DFT results

C6H6O6U [Pnnm] by r2SCAN + spin-orbit coupling → spin splitting of the valence band 0.00 meV, VB spin-splitting coefficient α 0.00 eV Å, spin splitting of the conduction band 0.00 meV, CB spin-splitting coefficient α 0.00 eV Å
SrSbF7 [P-1] by r2SCAN + spin-orbit coupling → spin splitting of the valence band 0.00 meV, VB spin-splitting coefficient α 0.00 eV Å, spin splitting of the conduction band 0.00 meV, CB spin-splitting coefficient α 0.00 eV Å
NaCaSiO3(OH) [P21] by r2SCAN + spin-orbit coupling → spin splitting of the valence band 1 meV, spin splitting of the conduction band 0.00 meV
AcMoO4Br [C2/m] by r2SCAN + spin-orbit coupling → spin splitting of the valence band 0.00 meV, VB spin-splitting coefficient α 0.00 eV Å, spin splitting of the conduction band 0.00 meV, CB spin-splitting coefficient α 0.00 eV Å